Calculated properties

We ran DFT (LDA) on Bi4O4IBr3 in Pm (remark: doubtful: it includes the strain energy of another functional's geometry) and found that its energy of mixing ΔE_mix (reference states: BiOBr and BiOI, both in space group Pnma) is 6.225 meV atom⁻¹.